DFT results

dissociative electron attachment to gas-phase BCl3(THF) yielding BCl3⁻ and tetrahydrofuran, thf: tetrahydrofuran | PBE0-D3(BJ)//ωB97X-D3(BJ) (remark: not checked against measurements) | minimum energy thermochemically required for the reaction at 0 K 0.12 eV